First-principles data

[r2SCAN with semicore states] a-InGaZnO4 model prepared by cooling at 270 K/ps, O atom (bonded to 2 In and 1 Ga at 1.83 to 2.17 Å), pristine structure from quench run 8 (remark: such values missed their lab check; a learned potential made the glass): ¹⁷O C_Q = 5.11 MHz
[PBEsol] AlN(10-10), with one NH2 on each top Al and one H on each top N, band of the symmetric C-H stretch of CH3 bonded to N (one mode per cell) at the reacting site after the step N-H* + Hf(NEtMe)4 → N-Hf(NEtMe)3* + HNEtMe, 0.9 nm² cell (remark: not checked against measurements; the product may have lower forms): absolute IR intensity A per cell (E-field perpendicular to the surface) = 3.9 km/mol
[r2SCAN on PBEsol geometries] Mo3Si [Pm-3n], randomly placed Mo vacancies, 6.2 per 100 lattice sites, or 8% of the Mo sites: approximate relative contribution of silicon to the PDOS at EF = 3 %, approximate relative contribution of molybdenum to the PDOS at EF = 97 %
[r2SCAN on r2SCAN+rVV10 geometries] clean (100) surface of silicon with p(2×2) ordering of buckled dimers, S atom (bonded to 2 O) of intact adsorbed SO2, surface concentration Γ = 0.85 nm⁻² (remark: less sure, as electrons probably drifted into a level that the hole pulls down): Bader charge of S with the core hole (hole charge included) = 0.95 e, Bader electrons gained by the adsorbate upon core-hole creation (overestimates the charge transfer) = 0.41
[rev-vdW-DF2 on r2SCAN+rVV10 geometries] Si30C10O55H30 model of organosilicate glass (SiCOH) with a methyl-to-silicon ratio of 1:3, one Ne atom, lowest-energy solute site in one amorphous cell, centred 2.84 Å from the nearest atom of the solute-free host, minimum solute–host separation r(Ne–H) = 2.84 Å (remark: not checked against measurements; the glass is a bond-switching model): energy of solution from the gas phase (negative if energetically favourable) = -0.09 eV
[r2SCAN] Si-terminated fluorite NiSi2(111) / 7 atomic planes of N-terminated rock-salt TaN(111) / Si-terminated fluorite NiSi2(111) junction, layers given from bottom to top, coincidence supercell of 3:4:3 surface cells, strain ≤ 3%, close-packed directions rotated by 30° then 30° from one crystal to the next, both leads in the same orientation (remark: this method missed its lab check; an idealized interface): work of adhesion of the top NiSi2 on TaN = 0.95 J/m2
[ωB97M-V/SMD//B3LYP-D4] reaction in water in which HO2⁻ oxidizes the Ge-H bond of Ge(SiH3)3-H (a molecular model of SiGe), one-step oxidation pathway at c_etchant = 1 M, model with 3 additional explicit H₂O (remark: this method missed its lab check; probably too high, as this functional overestimates saddles with a long O-O bond; ωB97M-V's barriers for Ge and SiGe are far above those from measured etch rates): Gibbs free energy of activation ΔG‡ at 25 °C for the greatest climb from the reactants or any previously reached minimum = 126.4 kJ/mol, log10 k (Eyring, per bond, k in s⁻¹, 25 °C, 1 M etchant) = -9.4, log_10 of the per-bond second-order Eyring rate constant (M⁻¹ s⁻¹) at 25 °C in the dilute limit = -9.4
[r2SCAN] C-doped tetragonal ZrO2 (P42/nmc) with 3.12% of the cation sites substituted, fully relaxed, single Zr31CO64 SQS (remark: the same calculation in r2SCAN+rVV10 missed its lab check): ΔE relative to the polar Pca2_1 phase = 26.8 meV per formula unit
[r2SCAN+rVV10] SiO2(101) (α-cristobalite, 4.9 single silanols/nm²), band of the Si-O stretch of OH bonded to Ru and Si (mixed with the motion of the slab's own bonds; bend of CH bonded to two C and Ru; one mode per cell) at the reacting site after the step O-H* + Ru(EtCp)(dmpd) → O-Ru(EtCp)* + Hdmpd (dmpd = 2,4-dimethylpentadienyl), 1.6 nm² supercell (remark: the product may have lower forms): mean bond length ⟨r⟩ of the stretching bonds = 1.660 Å, Cartesian spring constant between the bonded atoms along the internuclear axis = 21.0 eV/Å², relative contribution of the named vibration to the band = 50 %
[scalar-relativistic r2SCAN] pair of neutral Al and Rb atoms in vacuum, lowest state found, V(r)/(Z_1Z_2e²/4πε_0r) (remark: not checked against measurements): V(r)/[Z₁Z₂e²/(4πε₀r)] at a separation of 1.8 Å = 0.00165, V(r)/[Z₁Z₂e²/(4πε₀r)] at a separation of 2 Å = 0.000945, V(r)/[Z₁Z₂e²/(4πε₀r)] at a separation of 2.2 Å = 0.000500, V(r)/[Z₁Z₂e²/(4πε₀r)] at a separation of 2.4 Å = 0.000207, V(r)/[Z₁Z₂e²/(4πε₀r)] at a separation of 2.6 Å = 1.4e-05, V(r)/[Z₁Z₂e²/(4πε₀r)] at a separation of 2.8 Å = -0.000106
[B2GP-PLYP-D3(BJ)//ωB97X-D3(BJ)] gas-phase dissociative electron attachment e⁻ + TaCl4(SMe) → TaCl3(SMe)⁻ + Cl (remark: not checked against measurements): thermochemical threshold Eth(0 K) = 2.33 eV
[r2SCAN-D4//ωB97X-D3(BJ)] the gas-phase dissociative electron attachment e⁻ + W(OH)4 → W(OH)3⁻ + OH (remark: not checked against measurements): thermochemical threshold Eth(0 K) = 3.64 eV
[dielectric-dependent range-separated hybrid r2SCAN] free-standing monolayer MoS2 (2H) under 4% biaxial tension: calculated energy band gap = 1.76 eV
[r2SCAN+rVV10] antipolar o-HfO2 (Pbca), polar-phase (101) in-plane lattice, ε∥ = +2%, this phase in its lowest-energy epitaxial orientation: volume per cation site = 33.75 Å³, in-plane film stress, averaged over the two in-plane directions (tensile > 0) = 8.8 GPa
[r2SCAN] amorphous In-Ga-Zn oxide (In:Ga:Zn = 1:3:2), O atom (bonded to 2 In and 1 Ga; 3.59 Å from the defect) at an O vacancy holding one H (charge -1; as H on metal; the missing O was bonded to 1 In, 1 Ga and 1 Zn; nearest metals Zn at 1.8 Å, In at 2.3 Å, Ga at 2.8 Å, Zn at 3.2 Å and Ga at 3.5 Å) (remark: such values missed their lab check; a learned potential made the glass; metals trap two of the electrons, and in HSE06 such forms are almost never as stable as charge +1; includes a lasting rearrangement of the glass): ¹⁷O C_Q = 4.42 MHz, η (EFG) = 0.42
[detailed balance with unit sticking on rev-vdW-DF2] SiH3Cl on Ru/Si-terminated RuSi(110) (CsCl prototype) (remark: this method missed its lab check on binding energies; some starts fell apart, so it may be short-lived): lg(k_des/s⁻¹) at T = 200 °C = -1.1, lg(k_des/s⁻¹) at T = 300 °C = 1.9, lg(k_des/s⁻¹) at T = 400 °C = 4.0